DFT results

Crystal; Space group; System; Theory; Remark; Result
[PtCl₅(H₂O)]⁻(aq); -; octahedral, S = 0; ωB97M-V/SMD//B3LYP-D4 with no outer waters; -; "Pt charge in Knizia's intrinsic atomic orbital scheme 1.24 e; mean IAO partial charge on the Cl ligands -0.49 e; intrinsic atomic orbital (IAO) charge of the aqua ligand 0.21 e; intrinsic atomic orbital (IAO) charge of the most positive hydrogen 0.445 e"
Ti(N(CH3)2)2Cp(NH) adsorbed on N/Ti-terminated TiN(100); -; -; optB88-vdW//rev-vdW-DF2; "the same calculation in rev-vdW-DF2 missed its lab check; some starts fell apart, so it may be short-lived"; reaction energy to form it from solid titanium and gaseous CH₄, NH₃ and H₂ 4.86 eV
alpha-Al₂O₃; R3̄c; aluminum-site carbon next to an aluminum vacancy, charge +3, spin 5/2, about C1 symmetry, nucleus: O with 3 Al at 1.89 to 2.00 Å, with the most spin, mean of 3 alike; HSE06 hybrid DFT; -; atomic p spin population ρp (PAW sphere) 0.650 electrons
bare W(110); -; "reaction AlEt3 → AlEt2* + Et* (AlEt3 = triethylaluminium) at a full inhibitor layer of (dimethylamino)trimethylsilane (bound by SiMe3(NMe2) → SiC5H14N* + ½ H2; 2.0 per nm²), less one molecule per cell,, 1.48 nm² cell, gas at 10 Pa"; transition-state theory on r2SCAN+rVV10; "not checked against measurements; with estimated vibrations"; "Arrhenius activation energy of the reaction from the adsorbed state at 250 °C 0.28 eV; lg(A/s⁻¹) for the forward reaction of the adsorbed reactant, T = 250 °C 13.0; common logarithm of the forward reaction rate coefficient (per second, from the adsorbed state) at 250 °C 10.4; base-10 logarithm of the reverse rate coefficient in s⁻¹ at 250 °C 10.2; log10 of forward reaction events per site per second at 250 °C, disregarding the reverse reaction 4.3"
rutile TiO₂ supercell (16 formula units) containing 1 oxygen vacancy and 2 Al substituting for Ti; -; SnO₂-clamped (110) epitaxial film, most stable arrangement identified, space group P1, ideal rutile axis convention with a ≤ b, fixed-strain monodomain values at 0 K; r2SCAN+rVV10 with PBEsol's Born charges and ε∞; "this method missed its lab check; the rutile cell can't hold a distortion that may lower it; for one orientation of the dopants; the cell is polar, so this may be a frozen ferroelectric's response; undoped rutile TiO2 comes out much too soft"; "relative permittivity normal to the film between −1 and +1 MV/cm 37.5; polarisation response to a 1 MV/cm field normal to the film, in the less polarisable sense 3.20 μC cm⁻²; volumetric energy storage density (ESD) at 1 MV/cm across the film thickness in the stiffer bias polarity 1.59 J/cm³"
aqueous [WO2(C2H3O2)(OH)2(H2O)]⁻; -; "octahedral, singlet, ligand bound by 1 carboxyl O; ligand, in any protonation state: acetate"; B3LYP-D4/C-PCM with 12 explicit outer waters; -; "mean length of the W–O bonds to the ligand's carboxyl donors 2.212 Å; d_avg(W=O) 1.748 Å; W–O(H) bond length (avg.) 1.950 Å; mean W–O(aqua) distance 2.326 Å; number of hydrogen bonds accepted from the solute by outer-shell water molecules 3; number of HOH···solute hydrogen bonds from the outer waters 7"
otherwise H-covered Si(001)-2×1; -; "reaction BH2* + H* → BH* + H2(g) (elimination from an adsorbed fragment; the group's H leaves with the other site's H) at the two atoms of one dimer (Si-BH2 and Si-H), 2.36 nm² cell"; r2SCAN+rVV10; not checked against measurements; ΔE‡ 2.72 eV
monolayer of SnSe isostructural with SnS; -; at +4% strain along the zigzag axis with the other axis held, in a form with the polar displacement turned along the zigzag axis, on the polar form's lattice; r2SCAN meta-GGA; not checked against measurements; energy relative to the polar phase 111.49 meV per 4-atom cell